With DFT-r2SCAN, we obtain for the CoMnN2 (10-14) surface (space group No. 166) a vacuum work function of 4.0 eV.

With DFT-r2SCAN, we obtain for the (111) surface of Co3InN (space group Pm-3m) a vacuum work function of 4.7 eV.

Calculations on the trititanium aluminide (0001) surface (space group No. 194) with DFT-r2SCAN yield a vacuum work function of 4.3 eV.

With DFT-r2SCAN, we obtain for the Mn5Ga2Al (112) surface (space group No. 139) a vacuum work function of 4.2 eV.

With DFT-r2SCAN, we obtain for the Cu8Ga (301) surface (space group No. 139) a vacuum work function of 4.9 eV.

Calculations on the Th2NiP2 (10-12) surface (space group No. 194) (no spin) with DFT-r2SCAN yield a vacuum work function of 2.9 eV.

Calculations on the (101) surface of Pd3Ge (space group I4/mcm) with DFT-r2SCAN yield a vacuum work function of 4.8 eV.

With DFT-r2SCAN, we obtain for the NiIn5 (101) surface (space group No. 51) (no spin) a vacuum work function of 4.3 eV.

With DFT-r2SCAN, we obtain for the Nb3Ir (221) surface (space group No. 223) a vacuum work function of 3.8 eV.

Calculations on the (111) surface of Fe3Au (space group P4/mmm) with DFT-r2SCAN yield a vacuum work function of 4.3 eV.

With DFT-r2SCAN, we obtain for the (103) surface of Ti3C (space group Immm) a vacuum work function of 3.8 eV.

Calculations on the Nb2Mn3Ni (10-10) surface (space group No. 194) with DFT-r2SCAN yield a vacuum work function of 4.0 eV.